DFT results

Task: estimate the PBE0-D3(BJ)/SMD//B3LYP-D4 result for acid hydrolysis of the Si–N bond in the silicon nitride cluster model Si(NH2)2F-NHSiH3 by H3O⁺ in aqueous solution (explicit solvation by 4 further H2O, 1 mol dm⁻³ etchant, associative mechanism as an alternative to the lowest route found) (remark: this method missed its lab check; a structure keeps a stray imaginary mode; ωB97M-V's Si-N barriers are far below those from measured etch rates).
Answer: Gibbs energy barrier at 25 °C (largest rise from the reactants or any minimum reached first) 34.5 kJ/mol

Task: estimate the scalar-relativistic LDA result for the vanadium–gallium neutral-atom pair in isolation (lowest-energy state found, with respect to the isolated atoms) (remark: not checked against measurements).
Answer: interaction energy (0.25 Å apart) 7714.3 eV, interaction energy (0.3 Å apart) 4992.9 eV, interaction energy (0.35 Å apart) 3417.5 eV, interaction energy (0.4 Å apart) 2433.1 eV, interaction energy (0.45 Å apart) 1692.5 eV and interaction energy (0.5 Å apart) 1193.4 eV

Task: estimate the r2SCAN+rVV10 result for a 0°-aligned WSe2 bilayer undergoing interlayer slip from AbA-BcB to AbA-CaC stacking (stacking listed bottom to top, anions in uppercase).
Answer: lattice constant (fixed at the lone layer's) 3.303 Å, change in the electrostatic potential step (vacuum above minus below) 95.4 mV and switchable 2D polarization (half the magnitude of the change in the vertical dipole per area) 0.422 pC/m

Task: estimate the HSE06 ΔSCF on r2SCAN geometries result for the V_Ge-V_O associate in tetragonal GeO2 (charge -2, atom: Ge with 5 O at 1.73 to 1.94 Å, 2.1 Å from the defect) (remark: such values missed their lab check).
Answer: core-level Ge 2p binding-energy shift (relative to the perfect crystal) -0.38 eV